Simulation summary

A Sb-for-S substitution (Sb<sub>S</sub>) (next to 1 Cr, 2 Ga and 1 Mg) in MgCrGaS<sub>4</sub> (magnesium chromium gallium sulfide) [Imma, No. 74] (1 in 16) was studied in GGA-PBEsol (remark: doubtful: the moment doesn't fit the electron count, so bands are partly filled on this k-mesh), where its net spin magnetisation per cell equals 11.67 μ_B and its largest on-site spin moment equals 2.722 μ_B.
A neutral In vacancy (V<sub>In</sub>) in magnesium indium selenide [P-42m, No. 111] (28-atom cell) was studied in TASK, where its net spin magnetisation per cell equals 1 μ_B and its largest on-site spin moment equals 0.149 μ_B.
Within HLE17, a S-for-F substitution (S<sub>F</sub>) in rubidium hexafluorozirconate [P-3m1, No. 164] (1 in 18) is found to have a net spin magnetisation per cell of 0.997 μ_B and a largest on-site spin moment of 0.582 μ_B.
Within LDA+SOC, a Ti-for-Ca substitution (Ti<sub>Ca</sub>) in Ca<sub>3</sub>Bi<sub>2</sub>Sb (calcium bismuth antimonide) [P6<sub>3</sub>/mcm, No. 193] (16.7% Ti) (remark: doubtful: the moment doesn't fit the electron count, so bands are partly filled on this k-mesh) is found to have a net spin magnetisation per cell of 0.515 μ_B, a largest on-site spin moment of 0.395 μ_B and a magnitude of the largest atomic orbital magnetic moment of 0.013 μ_B.
A Rh-for-Ir substitution (Rh<sub>Ir</sub>) in Sr<sub>4</sub>IrO<sub>6</sub> (strontium iridium oxide) [R-3c, No. 167] (1 in 4) was studied in r2SCAN+D3(BJ)-ATM, where its net spin magnetisation per cell equals 4 μ_B and its largest on-site spin moment equals 0.702 μ_B.
Within TASK, Pd substituting for Ca in Ca2Al2O5 [Ima2] (1 in 8) is found to have a net spin magnetisation per cell of 1.996 μ_B and a largest on-site spin moment of 1.352 μ_B.
Within GAM, a Pb-for-Na substitution (Pb<sub>Na</sub>) in NaTl<sub>2</sub>MnCl<sub>6</sub> (sodium thallium manganese chloride) [I4/m, No. 87] (1 in 5) is found to have a net spin magnetisation per cell of 21 μ_B and a largest on-site spin moment of 4.103 μ_B.
Within r2SCAN+rVV10, a neutral P interstitial in Ga4Al3P3As4 [R3m] (42-atom cell) (remark: doubtful) is found to have a net spin magnetisation per cell of 0.333 μ_B and a largest on-site spin moment of 0.048 μ_B.
Within LDA, a P-for-O substitution (P<sub>O</sub>) (4-fold site) in Ba<sub>2</sub>TlNbO<sub>6</sub> (barium thallium niobium oxide) [C2/m, No. 12] (1 in 24) is found to have a net spin magnetisation per cell of 1 μ_B and a largest on-site spin moment of 0.682 μ_B.
Within GGA-PBEsol, neutral antisite Li on the La sublattice (Li<sub>La</sub>) in double perovskite LiLa<sub>2</sub>RuO<sub>6</sub> (40-atom cell) (remark: not the ground state) is found to have a net spin magnetisation per cell of 10 μ_B and a largest on-site spin moment of 1.415 μ_B.
An Ag-for-Mg substitution (Ag<sub>Mg</sub>) in MgHgSi<sub>2</sub>P<sub>4</sub> [I-4, No. 82] (1 in 8) was studied in vdW-DF2, where its net spin magnetisation per cell equals 0.924 μ_B and its largest on-site spin moment equals 0.107 μ_B.
Within TASK, neutral antisite As on the Al sublattice (As<sub>Al</sub>) (site 4 of 7) in Al<sub>7</sub>P<sub>6</sub>As [R3m, No. 160] (56-atom cell) is found to have a net spin magnetisation per cell of 0.000 μ_B and a largest on-site spin moment of 0.001 μ_B.